First-principles data

When the gas-phase dissociation WFCl2⁺ → WFCl⁺ + Cl is calculated with ωB97M-V//ωB97X-D3(BJ) (remark: not checked against measurements; a ground state's spin is unsure), the E_diss at 0 K is 4.21 eV.
When the gas-phase dissociation Al(OMe)2⁻ → Al(OMe) + OCH3⁻ is calculated with ωB97M-V//ωB97X-D3(BJ) (remark: not checked against measurements), the E_diss at 0 K is 2.60 eV.
When the gas-phase dissociation c-C4H2F6⁺ (rearranged) → C4HF6 (SMILES FC1(F)[CH]C(F)(F)C1(F)F) + H⁺ (parent molecule: 1,1,2,2,3,3-hexafluorocyclobutane) is calculated with ωB97M-V//ωB97X-D3(BJ) (remark: not checked against measurements), the E_diss at 0 K is 7.16 eV.
When the gas-phase reaction RuF3Cl⁻ → RuF3⁻ + Cl is calculated with ωB97M-V//ωB97X-D3(BJ) (remark: not checked against measurements), the E_diss at 0 K is 3.89 eV.